1. GaLaN in R3̄m: r2SCAN meta-GGA absorption cross section per unit volume of a small sphere in water from 400 to 700 nm 11 μm²/μm³, absorption cross section per unit volume of a small sphere in water from 700 to 1350 nm 3.2 μm²/μm³
2. MgMn₃O₈Ti in C2/m: r2SCAN+U magnetic moment per atom 0.00 μB/atom